First-principles data

* TiTaN<sub>2</sub> [I4<sub>1</sub>/amd], Ag<sub>i</sub> diffusion, ordered phase of the alloy: RPBE on r2SCAN geometries (remark: not checked against measurements) migration energy along [100] 0.89 eV, E<sub>m</sub> (3D) 1.05 eV, formation energy of the highest transition state for Ag migration, referenced to bulk Ag 11.55 eV, true interstitial energy above the ground-state configuration on a host lattice site 0.24 eV, direct interstitial hopping barrier (no intermediate substitutional configuration) 0.65 eV
* diffusion of the interstitial H along the coincidence interface of C54 TiSi2(001) with N-terminated wurtzite AlN(000-1), matched at 4:9 surface cells, rotated by 0.1°, AlN strained by 2.5% and 1.9%, with a the shortest axis and c the longest: r²SCAN (remark: this method missed its lab check; an idealized interface; some host atoms leave their sites in the lowest form) migration energy along [110] 0.89 eV, migration barrier in the plane, perpendicular to [110] 0.94 eV, lowest-direction migration energy relative to bulk 0.50 eV, migration barrier in the easiest direction minus the bulk's, plus the segregation energy -0.28 eV
* HfC [Fm-3m], In migration by the vacancy mechanism, on C's site, paired with a vacancy of C: PBEsol on r2SCAN geometries (remark: not checked against measurements; activation energies built on it missed their lab check) E<sub>m</sub> (3D) 3.56 eV, peak energy of the highest impurity–vacancy exchange step, measured from the most strongly bound impurity–vacancy pair 2.39 eV
* Ti<sub>2</sub>CN [I4<sub>1</sub>/amd], Mg<sub>i</sub> diffusion, ordered phase of the alloy: RPBE on r2SCAN geometries (remark: not checked against measurements) migration energy along [100] 1.02 eV, E<sub>m</sub> (3D) 1.31 eV, formation energy of the highest transition state for Mg migration, referenced to bulk Mg 9.56 eV